Simulation summary

According to LDA, ordered Sc$_{0.5}$In$_{0.5}$N (P$\bar{3}$m1) has a calculated smallest direct gap of 1.055 eV.